Task: estimate the HSE06 on r2SCAN geometries result for an O atom (bonded to 1 In and 3 Zn; 3.49 Å from the defect) at interstitial H (charge -1; as a hydroxyl; nearest metals Zn at 2.4 Å, Zn at 2.4 Å, Zn at 2.5 Å, In at 2.7 Å and Ga at 2.8 Å) in a-InGaZnO4 (remark: such values missed their lab check; a learned potential made the glass; metals trap two of the electrons, and in HSE06 such forms are almost never as stable as charge +1; includes a lasting rearrangement of the glass).
Answer: C_Q(¹⁷O) 2.19 MHz